Simulation summary

crystal, space group, theory, calculated VBM–CBM gap [eV]
KAs4O6Br, P6/mmm, DFT-PBE, 2.8